Computed values

compound	space group	case	method	remark	result
alpha-quartz SiO2	P3221	Zr on Si's site next to interstitial H, net spin 1 μB at charge 0 and 0 μB at charge -1, in a metastable form at charge -1	hybrid DFT (HSE06)	one charge is never the lowest (negative U)	mass-weighted atomic displacement between the relaxed 0 and -1 charge states 10.29 amu^½ Å; largest atomic displacement between the 0 and -1 charge states 1.36 angstrom
the reaction SiF* → F* + Si* on Rh(100)	-	-	harmonic transition-state theory on rev-vdW-DF2	this method missed its lab check on barriers	log10 of the forward rate constant in s⁻¹ at 200 °C -9.2; log10 of the forward rate constant in s⁻¹ at 300 °C -5.3; log10 of the forward rate constant in s⁻¹ at 400 °C -2.6; log10 of the reverse reaction rate per site in s⁻¹ at unit coverages and 300 °C 7.1
gaseous OsCl	-	name: osmium monochloride	binary-encounter-Bethe (BEB) theory on G0W0 levels//ωB97X-D3(BJ)	not checked against measurements	electron-impact ionization rate constant (Maxwellian EEDF, T_e = 2 eV) 8.2e-16 m³/s; electron-impact ionization rate constant (Maxwellian EEDF, T_e = 3 eV) 4.9e-15 m³/s; electron-impact ionization rate constant (Maxwellian EEDF, T_e = 5 eV) 2.4e-14 m³/s; electron-impact ionization rate constant (Maxwellian EEDF, T_e = 10 eV) 9.9e-14 m³/s
HfSiO4	I41/amd	Ti_Hf–P_Si pair, charge 0, C2v symmetry	RPBE at r2SCAN's lattice	-	average distance between the defect P atom and 4 neighboring O atoms 1.547 angstrom
amorphous Ga2O3	-	O atom (bonded to 3 Ga; 3.66 Å from the defect) at an O vacancy (charge 0; the missing O was bonded to 3 Ga; nearest metals Ga at 2.1 Å, Ga at 2.1 Å, Ga at 2.3 Å, Ga at 3.0 Å and Ga at 3.2 Å)	DFT (r2SCAN)	such values missed their lab check; a learned potential made the glass	¹⁷O quadrupolar coupling constant C_Q 5.60 MHz; EFG asymmetry parameter η 0.44
Te-doped GaAlAs2 (P-4m2, 3.12% of As sites substituted, 6.8×10²⁰ cm⁻³)	-	ordered alloy, periodic array of neutral dopants, at the undoped r2SCAN lattice, no spin-orbit coupling	DFT (r2SCAN)	not checked against measurements; the sampled k-points may miss some valleys	Fermi energy measured from the bottom of the conduction band in the dopant-free host with as many added electrons and a uniform neutralizing background 0.434 eV
amorphous oxide of Ga and Zn in the atomic ratio 5:1	-	Ga atom (bonded to 5 O; 3.23 Å from the defect) at an O vacancy with one H 2.2 Å away (charge -1; as H on metal; the missing O was bonded to 2 Ga and 1 Zn; the metals nearest to the vacant site are Ga at 1.4 Å, Ga at 1.6 Å, Zn at 2.4 Å, Ga at 2.7 Å and Zn at 3.1 Å)	HSE06 on r2SCAN geometries	such values missed their lab check; a learned potential made the glass; metals trap two of the electrons	⁷¹Ga quadrupolar coupling constant C_Q 14.4 MHz
AlAs	F-43m	interstitial Cu at the Al core of the perfect 60° dislocation, Burgers vector 1/2⟨110⟩, line along ⟨110⟩, glide plane (111), core structure: glide set, with a 5/7 ring and a single period, one defect per 16.1 Å of line	dielectric-dependent r2SCAN hybrid on r2SCAN geometries	the same calculation in r2SCAN missed its lab check in Si; includes the potential of a charged line, which depends on the cell	defect–dislocation interaction energy at E_F = E_g/2 above the VBM, attraction counted as positive, charge -1 at the core and +1 in bulk 0.55 eV
reaction Ni(CH2CHCH2)(Cp)* → Ni(CH2CHCH2)* + (Cp)* on Al/Ni-terminated NiAl(110) precovered with 2.1 CH3CH(CH2)CH3 per nm²	-	0.94 nm² cell	RPBE//rev-vdW-DF2	DFT didn't follow the whole path	saddle-point energy with respect to the gaseous reactant 2.00 eV
gas-phase dissociation CoCp(vtms)⁺ → CoCp⁺ + SiMe3(vinyl)	-	vtms: vinyltrimethylsilane	ωB97M-V//ωB97X-D3(BJ)	not checked against measurements; a ground state's spin is unsure	ΔE of dissociation at 0 K 2.15 eV
1H-WS2 monolayer, free-standing, with two side-by-side S vacancies in the upper S plane and one Sc atom	-	-	r2SCAN+rVV10	not checked against measurements	out-of-plane diffusion barrier across the sheet from the top side, from the landing site 5.25 eV; energy barrier for penetration through the sheet from below, measured from the landing site 3.15 eV
bare hexagonal La2O3(0001)	-	O atom (in CHO2; bonded to C, and to 2 La of the surface) of reacted HCOOH (split into CHO2 (on La) and H (on O)), coverage 0.83 per nm²	r2SCAN ΔSCF on r2SCAN+rVV10 geometries	not checked against measurements; other products may be lower	initial-state term of ΔE_B(O 1s) relative to O attached to C in HCOOH gas -0.55 eV